optB88-vdW run on InAl2N2As (space group Cm), P substituting for N (site 1 of 4), 1 in 12 finished: density of electronic states g(E) within roughly 0.4 eV on either side of the Fermi level = 0.051 states/eV per atom
LDA run on CaF2-type NiSi₂ finished: density of electronic states g(E) within roughly 0.4 eV on either side of the Fermi level = 0.289 states/eV per atom